First-principles data

GGA-PBE predicts that Y3Sc2AlN6 in P3m1 (-3% biaxial strain in the (0001) plane, other dimensions held) has a mean distance to the nearest neighbour of 2.258 Å, a shortest distance from Y to its first shell of neighbours of 2.345 Å and a longest distance from Y to its first shell of neighbours of 2.355 Å.
GGA-PBEsol predicts that TaCr3CN3 in #156 (ε = +1.6% along [0001], all other strain components zero) has a mean distance to the nearest neighbour of 2.049 Å, a shortest distance from N to its first shell of neighbours of 2.023 Å and a longest distance from N to its first shell of neighbours of 2.203 Å.